Computed values

* PbB2Se4 [I422]: B3LYP calculated band gap 3.0 eV
* ZrSiC2 [P3m1], at 10 GPa: revTPSS calculated band gap 0.8 eV
* InGa₂AsBi₂ [I4̄m2, #119]: WC calculated band gap 0.0 eV
* BiYCu₂O₆ [R3, #146]: r2SCAN+rVV10 (remark: doubtful) ΔHf -1.6 eV atom⁻¹
* NiRu₃ [P6̄m2, #187]: DFT-PBEsol ΔHf 0.1 eV atom⁻¹
* Na₃TeO₃F₃ [R3, #146], pressure: 6 GPa: hybrid DFT (HSE06) a-axis lattice constant 5.546 Å, ρ_calc 4.083 g/cc, average nearest-neighbor distance ⟨dNN⟩ 1.999 Å, relative change in volume ΔV/V0 -9.907 %
* Bi₃S₃O₂ [I4/mmm, #139], (001) plane strained biaxially by +2.4%, remaining dimensions unchanged: r2SCAN+D3(BJ) calculated band gap 0.6 eV
* In₂AgAuPd [P3m1, #156]: DFT (r2SCAN) (remark: without LO-TO splitting) top zone-centre optical mode 171 cm⁻¹
* PbSnSSe [Cm]: hybrid DFT (HSE06) (remark: without LO-TO splitting) top zone-centre optical mode 261 cm⁻¹
* CeIrCoO6 [P312]: DFT (LDA) calculated band gap 0.0 eV
* GePbCSn [P4̄m2, #115]: r2SCAN+rVV10 ΔHf 0.8 eV atom⁻¹
* Cu₃Mg₃S₄Te₂ [P3m1, #156], pressure: 4 GPa: MS-PBEl N(E) within ~0.4 eV of EF 0.532 states/eV per atom